Simulation summary

* perovskite SrTiO3 with 1 Ga for Ti and 1 F for O in 4 formula units, lowest arrangement found, stress-free, space group Pm, pseudocubic axes a ≤ b ≤ c, single domain at 0 K and fixed strain: r²SCAN+rVV10 with PBEsol's Born charges and ε∞ (remark: this method missed its lab check; the cell is polar, so this may be a frozen ferroelectric's response; omits the quantum motion that keeps real SrTiO3 non-polar) effective dielectric constant along the a axis over a ±1 MV/cm field range 75.2, electric-field-induced polarisation at 1 MV/cm along the stiffer of the ±a directions 6.42 μC/cm², stored energy density at 1 MV/cm along a (stiffer field polarity) 3.06 J/cm³, induced polarization along the a axis at 1 MV/cm for the softer field polarity 6.72 μC/cm², energy stored per unit volume at 1 MV/cm along a, in the more easily polarised sense 3.24 J/cm³
* short-circuited metal-insulator-metal stack (metal: Pt(111), insulator: wurtzite Al0.67Sc0.33N(0001)), 8 cation planes thick, ordered alloy with zigzag chains of the rarer cation, fcc Pt strained to fit the film, abrupt single-domain model, with Si in place of all the outermost cations at its top interface, polarized away from the top interface: r²SCAN+rVV10 (remark: not checked against measurements) change in electron barrier height at the top interface relative to the stoichiometric interface -0.12 eV